First-principles data

Task: estimate the MACE-MPA-0 (machine-learned potential) result for Ru1 Ta1 W4 [Cmm2] (remark: without LO-TO splitting).
Answer: highest phonon wavenumber at q = 0 (without LO–TO splitting) 188 cm-1

Q: What does PBEsol give for calcium silicon nitride [I4̄2d] (remark: without LO-TO splitting)?
A: The highest phonon wavenumber at q = 0 (without LO–TO splitting) is 896 cm-1.

Q: What does HSE06 give for As1 Cd2 P3 Si2 [C2] (in the unit cell of Cd₂Ge₂AsP₃) (remark: without LO-TO splitting)?
A: The highest phonon wavenumber at q = 0 (without LO–TO splitting) is 446 cm-1.

Task: estimate the PBEsol result for N1 Ni2 Si2 Sr1 [I4/mmm] (ε_[100] = +3%, uniaxial) (remark: without LO-TO splitting).
Answer: highest phonon wavenumber at q = 0 (without LO–TO splitting) 947 cm-1